Computed values

- In4SnTe5 [I4/mmm]: r2SCAN+rVV10 NN In–Te separation 3.08 Å, NN Sn–Te separation 3.11 Å
- Ti2V2Mo [C2/m]: r²SCAN NN V–Mo separation 2.57 Å, NN Ti–Mo separation 2.71 Å
- Y8GaTe4Se3 [R-3m]: r2SCAN+rVV10 NN Y–Ga separation 2.82 Å, NN Y–Se separation 2.86 Å, NN Y–Te separation 3.10 Å
- MgPd2Zn2 [P4/mbm]: r²SCAN NN Pd–Zn separation 2.53 Å, NN Mg–Zn separation 2.86 Å
- Li4Sc3PaS8 [R-3m]: r²SCAN NN Li–S separation 2.60 Å, NN Sc–S separation 2.61 Å, NN Pa–S separation 2.71 Å
- Mg2Ag4Ga [P1]: r²SCAN NN Ag–Ga separation 2.64 Å, Ag–Ag nearest-neighbor distance 2.71 Å, NN Mg–Ag separation 2.78 Å
- Sc6As5P [C2/m]: r²SCAN NN Sc–P separation 2.69 Å, NN Sc–As separation 2.72 Å
- Ti4Ru3Rh [Pmmm]: r²SCAN NN Ti–Ru separation 2.63 Å, NN Ti–Rh separation 2.66 Å
- Ta5Mo4Fe [P4/mmm]: r²SCAN NN Ta–Fe separation 2.72 Å, NN Ta–Mo separation 2.76 Å
- Sc2Ti4Ga3C3 [C2/c]: r²SCAN NN Ti–C separation 2.09 Å, NN Sc–C separation 2.31 Å, Ga–Ga nearest-neighbor distance 2.74 Å
- Tl3CoCl6 [Cmc2_1]: r2SCAN+U+rVV10 NN Co–Cl separation 2.25 Å, NN Tl–Cl separation 2.84 Å
- Gd3CmZr4O14 [R-3m]: r²SCAN NN Zr–O separation 2.09 Å, NN Gd–O separation 2.28 Å, Cm–O nearest-neighbor distance 2.33 Å
- LuPuO4 [P4/mmm]: r²SCAN NN Pu–O separation 2.26 Å, NN Lu–O separation 2.30 Å
- Sr3Ni4Si4 [Immm]: r²SCAN NN Ni–Si separation 2.32 Å, NN Sr–Ni separation 3.10 Å, NN Sr–Si separation 3.14 Å
- Ga4Bi3As [P-43m]: r2SCAN+rVV10 NN Ga–As separation 2.52 Å, NN Ga–Bi separation 2.71 Å
- C24H46Cl2P2Pt [P-1]: r2SCAN+rVV10 NN C–H separation 1.09 Å, NN C–P separation 1.83 Å, NN Pt–P separation 2.31 Å, NN Pt–Cl separation 2.32 Å
- Zr2WIn [P4/mmm]: r²SCAN NN Zr–W separation 2.90 Å, NN Zr–In separation 3.08 Å
- Sr2ZnBiP [P21/m]: r2SCAN+rVV10 NN Zn–P separation 2.25 Å, NN Zn–Bi separation 2.73 Å, NN Sr–P separation 2.94 Å
- Ti4Rh7Ge6 [Im-3m]: r²SCAN NN Rh–Ge separation 2.48 Å, NN Ti–Rh separation 2.82 Å
- ScMg3Cu4 [P4/mmm]: r²SCAN NN Mg–Cu separation 2.73 Å, NN Sc–Cu separation 2.74 Å
- LaSc5Ag4 [P4/mmm]: r²SCAN NN Sc–Ag separation 2.93 Å, La–La nearest-neighbor distance 3.42 Å
- La2Zn4Ga3Si [P-4m2]: r²SCAN NN Zn–Ga separation 2.47 Å, NN Zn–Si separation 2.54 Å, NN La–Zn separation 3.29 Å
- C16H18BrNO4 [P2_1]: r2SCAN+rVV10 NN C–H separation 1.08 Å, NN C–O separation 1.22 Å, NN O–N separation 1.23 Å, C–C nearest-neighbor distance 1.34 Å, NN C–Br separation 1.91 Å
- PbOsF6 [P-1]: r²SCAN NN Os–F separation 1.91 Å, NN Pb–F separation 2.49 Å
- NiGe [P6_3/mmc]: r²SCAN NN Ni–Ge separation 2.41 Å
- Li4MnSnW2O12 [P1]: r2SCAN+U NN Mn–O separation 1.82 Å, NN W–O separation 1.83 Å, NN Li–O separation 1.93 Å, NN Sn–O separation 2.00 Å
- Y2CrPt3Ge4 [P-4m2]: r²SCAN NN Pt–Ge separation 2.45 Å, NN Cr–Ge separation 2.55 Å, NN Y–Ge separation 3.12 Å
- La2Pd3CuGa4 [P-4m2]: r²SCAN NN Pd–Ga separation 2.50 Å, NN Cu–Ga separation 2.51 Å, NN La–Pd separation 3.31 Å
- AcAs2O6Cl [C2/c]: r²SCAN NN As–O separation 1.63 Å, NN Ac–O separation 2.47 Å, NN Ac–Cl separation 2.89 Å
- Ce5B2N6 [C2/m]: r²SCAN NN B–N separation 1.48 Å, NN Ce–N separation 2.38 Å
- Pb2BrF3 [C2/m]: r²SCAN NN Pb–F separation 2.29 Å, NN Pb–Br separation 3.27 Å
- Na2VF6 [C2/m]: r2SCAN+U NN V–F separation 1.84 Å, NN Na–F separation 2.26 Å